Calculated properties

vacuum-separated HfO2 (011) slab containing 8 cation planes and constructed from the non-centrosymmetric orthorhombic structure (space group Pca2_1), polar axis: c, surface substitution: one O by 2 F, substitutions per face: 1, cell area: 37 Å² / r²SCAN+rVV10 (remark: the same calculation in HSE06 missed its lab check; it may have no barrier to the lower form; only metastable; the k-mesh can miss a band edge) / bulk-based ionization potential (IP) of the positive polar face 7.54 eV / bulk-referenced ionization potential of the negatively polarized surface 8.85 eV